hybrid DFT (HSE06) run on monoclinic BiSbTe3 (P2/m, no. 10), Cu_Bi defect, an ordered alloy finished: distance between Cu and its nearest neighbor Te in the -2 charge state = 2.56 Å, distance of the Cu atom from the lattice site, charge -2 = 1.14 Å